Calculated properties

MgNbPt2 (space group P4/mmm), neutral niobium vacancy, 32-atom simulation cell, with respect to the elemental phases by r²SCAN+SOC (remark: doubtful: it includes the strain energy of another functional's geometry) -> formation energy 2.69 eV
Cd3PbSSe3 (space group Pmm2), neutral selenium vacancy (next to 3 Cd and 1 Pb), 32-atom simulation cell, with respect to the elemental phases by LDA (remark: doubtful: it includes the strain energy of another functional's geometry) -> formation energy 2.52 eV
Sc4ZrCu (space group P4/mmm), neutral N interstitial, 24-atom cell, from the pure elements by BLYP (remark: doubtful: it includes the strain energy of another functional's geometry) -> formation energy -4.12 eV
Br2CoH4O2 (space group C2/m), neutral interstitial krypton, 27-atom simulation cell, with respect to the elemental phases by LDA (remark: doubtful: it includes the strain energy of another functional's geometry) -> formation energy 0.97 eV
Cu6O8Sn (space group Fm-3m), neutral oxygen vacancy, 30-atom simulation cell, with respect to the elemental phases by r²SCAN -> formation energy 2.23 eV
Ca2Zn3InGa4 (space group P-4m2), neutral Ga-on-Zn antisite (8-fold site), 30-atom cell, from the pure elements by LDA (remark: doubtful: it includes the strain energy of another functional's geometry) -> formation energy -0.17 eV
Hf2Pd4Si4Zr (space group C2/m), neutral antisite hafnium on the palladium sublattice, 33-atom simulation cell, with respect to the elemental phases by vdW-DF-cx (remark: doubtful: it includes the strain energy of another functional's geometry) -> formation energy 2.10 eV
Pd5Bi2 (space group P-1), neutral Pd vacancy (site 1 of 4), 28-atom cell, Bi-rich by HSE06 (remark: doubtful: it includes the strain energy of another functional's geometry) -> formation energy 0.36 eV
Hf2Pt2S3Se5 (space group P3m1), neutral Pt vacancy (next to 6 Se), 48-atom cell, from the pure elements by MACE-MPA-0+D3(BJ) (machine-learned potential) -> formation energy 3.37 eV
LaSb2Ti (space group P4/nmm), neutral antisite titanium on the lanthanum sublattice, 32-atom simulation cell, with respect to the elemental phases by PBEsol -> formation energy 2.88 eV
GeLa2Rh3 (space group P6_3/mmc), neutral rhodium vacancy, 36-atom simulation cell, with respect to the elemental phases by BEEF-vdW (remark: doubtful: it includes the strain energy of another functional's geometry) -> formation energy 1.92 eV
ordered Ga0.2Al0.8P0.4Sb0.6 (space group Imm2), neutral antimony vacancy (next to 4 Al), 30-atom simulation cell, with respect to the elemental phases by LDA (remark: doubtful: it includes the strain energy of another functional's geometry) -> formation energy 3.40 eV